DFT results

formula; case; theory; remark; mean ICOHP of the intact back bonds to Ga before the modification (surface N bonded to 1 H of the added atoms) [eV]; mean ICOHP of the intact back bonds to Ga after the modification (surface N bonded to 1 H of the added atoms) [eV]
GaN(10-10), with one F on each top Ga and one H on each top N, after adsorbing 8.1 HF per nm²; 0.99 nm² cell; r2SCAN+rVV10; "a rebuilt layer, which a real surface needn't reach; from a provisional projection"; -5.73; -5.55